DFT results

Compound	Space group	System	Theory	Remark	Elastic stiffness c33 [GPa]	Elastic stiffness c44 [GPa]	Poisson's ratio (Voigt–Reuss–Hill average)	Longitudinal sound velocity vl (polycrystalline) [km s⁻¹]	Transverse elastic wave velocity in the polycrystal [km s⁻¹]	Debye temperature from elastic constants [K]
Sr₂ZrO₂Se₂	No. 139	-	PBEsol	-	105.6	31.65	0.236	5.187	3.047	370.7
AlGaN2	P-3m1	-	PBEsol	-	592.6	156.8	0.204	9.165	5.587	888.3
MgSc₂GeO₆	No. 146	on the lattice of MgSc2HfO6	PBEsol	-	190.5	63.07	0.247	7.159	4.149	608.0
KB₂BiO₆	No. 148	-	PBEsol	-	52.19	18.94	0.268	4.478	2.522	350.5
MoB₃	No. 166	-	r2SCAN	-	431.0	253.2	0.174	10.06	6.320	990.0
CdLaAu2Zn2	P-3m1	-	PBEsol	doubtful: it relaxed to a cell whose proportions differ from the given one's by over 8%	103.5	18.39	0.371	3.440	1.557	192.3
Nb₈In	No. 139	-	r2SCAN	-	239.6	48.21	0.394	4.982	2.088	266.0
Ca3Cu2Be2P4	P-3m1	-	r2SCAN	-	134.7	49.90	0.219	6.900	4.139	524.9
In₂GaAlAs₄	No. 156	on the lattice of In2GaAlP4	PBEsol	-	176.3	20.68	0.381	4.843	2.121	251.6
V₃W₂Al	No. 123	-	r2SCAN	-	328.5	70.57	0.325	5.534	2.816	386.1
RuIrNi2Cu8	I4/mmm	-	PBEsol	-	228.2	115.1	0.347	5.220	2.530	373.5
Al₂S₃	No. 109	on the lattice of Al2Se3	r2SCAN	-	45.88	20.13	0.142	5.242	3.386	365.3